Computed values

We ran r²SCAN+rVV10 with HSE06 band edges on sulfur-site fluorine in alpha-NaFeO2-type potassium bismuth disulfide and found that its (+/-) charge transition level above the VBM is 1.98 eV and its (+/-) charge transition level below the CBM is 0.15 eV. When interstitial H in InAlP2 [I-42d] is calculated with HSE, the (+/-) charge transition level above the VBM is 1.43 eV and the (+/-) charge transition level below the CBM is 0.92 eV. We ran HSE on Mg on Ge's site in ilmenite-type MgGeO3 [R-3] (remark: further charges may be stable) and found that its (-/2-) charge transition level above the VBM is 1.78 eV and its (-/2-) charge transition level below the CBM is 4.16 eV. When an oxygen vacancy in orthorhombic BIT [Aea2, No. 41] (site 8b at 0.06 0.18 0.44) is calculated with DD-RSH-CAM (remark: further charges may be stable; By its imaginary polar vibration the perfect crystal would distort at 0 K, and these numbers are for the undistorted form), the (2+/0) charge transition level above the VBM is 3.35 eV and the (2+/0) charge transition level below the CBM is 1.05 eV.